Simulation summary

| Formula | Space group | Theory | Calculated band gap [eV] |
|---|---|---|---|
| Sc2Sn2O7 | Pmmn | hybrid DFT (HSE06) | 2.83 |
| TiSn9O20 | C2/m, No. 12 | an optimally tuned hybrid with spin-orbit coupling | 3.83 |
| Mg3In2S6 | R3, No. 146 | DFT (r2SCAN) | 2.09 |
| Cu2ZnSnTe3Se | P1, No. 1 | hybrid DFT (HSE06) | 0.60 |